TiWCr₂C₂ in P4mm, no. 99
functional: DFT-PBEsol
D(E) averaged from about 0.2 eV below to about 0.2 eV above E_F: 0.603 states/eV per atom
G_H: 169.4 GPa
isotropic Young's modulus in the Voigt–Reuss–Hill (VRH) scheme: 425.6 GPa
C11: 506.5 GPa
C12: 238.5 GPa
C13: 151.2 GPa

Ni₂Ag₃ in C2/m, no. 12, (100) surface plane, 7.6 Å thick film
functional: revPBE
remark: doubtful
D(E) averaged from about 0.2 eV below to about 0.2 eV above E_F: 0.869 states/eV per atom
spin polarization near the Fermi level: -27.47 %

HfTiGe₂Si₂ in F222, no. 22
functional: AM05
D(E) averaged from about 0.2 eV below to about 0.2 eV above E_F: 0.345 states/eV per atom

alpha′-Ag₃In, (111) surface plane, 4.9 Å thick film
functional: DFT-PBE
remark: doubtful
D(E) averaged from about 0.2 eV below to about 0.2 eV above E_F: 0.321 states/eV per atom

NbPt₂ in Immm, no. 71, (010) surface plane, 4.0 Å thick film
functional: DFT-PBE
remark: doubtful
D(E) averaged from about 0.2 eV below to about 0.2 eV above E_F: 0.798 states/eV per atom

4H-silver in P6₃/mmc, no. 194
functional: DFT-PBE
D(E) averaged from about 0.2 eV below to about 0.2 eV above E_F: 0.272 states/eV per atom
⟨v_F⟩: 13.58 10⁵ m/s

Cu2Al3, (0001) film, about 10 Å thick, with Sn for the outermost Al
functional: DFT-PBE
remark: doubtful
D(E) averaged from about 0.2 eV below to about 0.2 eV above E_F: 0.211 states/eV per atom

TiGeSi, (010) film, ~9 Å thick, indexed on the ordered crystal's axes, outermost Ge replaced by Pd
functional: WC
D(E) averaged from about 0.2 eV below to about 0.2 eV above E_F: 0.695 states/eV per atom

Nb3W in Fm-3m
functional: DFT-PBE
D(E) averaged from about 0.2 eV below to about 0.2 eV above E_F: 1.101 states/eV per atom
⟨v_F⟩: 5.708 10⁵ m/s

WMo₂ in Fmmm, no. 69, (001) surface plane, 6.7 Å thick film
functional: PW91
D(E) averaged from about 0.2 eV below to about 0.2 eV above E_F: 0.993 states/eV per atom

NbMoSe4 in Cm
functional: r2SCAN+rVV10
D(E) averaged from about 0.2 eV below to about 0.2 eV above E_F: 0.541 states/eV per atom

TiTaC₂ in P4/mmm, no. 123, (110) surface plane, 8.8 Å thick film
functional: DFT-PBE
D(E) averaged from about 0.2 eV below to about 0.2 eV above E_F: 0.251 states/eV per atom